First-principles data

LDA gives monoclinic CdMg₂O₃ [C2/m] (-1.5% isotropic strain within the (100) plane) a volume of 10.2 Å³/atom.
PBE gives monoclinic AlY₂BN₄ [Cm] a volume of 13.4 Å³/atom.